Mo(110) slab with a p(2×1) array of O adatoms in threefold-coordinated hollows (½ monolayer), surface Mo atom (bonded to O and 10 Mo, and to S of the adsorbate; 1.1 Å below the adsorbate-free surface's top heavy atom) beside intact adsorbed H2S, surface coverage 0.89 nm⁻² | r²SCAN ΔSCF on r²SCAN+rVV10 geometries (remark: at best metastable, as a reacted form is lower) | core-level Mo 3d5/2 binding energy (from the Fermi level, calibrated to one measured line): 228.07 eV | core-level Mo 3d5/2 binding-energy shift (relative to the substrate's own line): 0.17 eV | initial-state part of the Mo 3d5/2 shift (relative to the substrate's own line): 0.32 eV | final-state (screening) part of the Mo 3d5/2 shift (relative to the substrate's own line): -0.15 eV